DFT results

r2SCAN predicts that B3AlNP3 (space group Amm2, orthorhombic) has an electron effective mass m* of 0.33 m₀.

HSE06 gives BaLiBi (space group P63/mmc, hexagonal) (+5.4% shear strain between [0001] and [1-100]) (remark: doubtful) an electron effective mass m* of 0.34 m₀.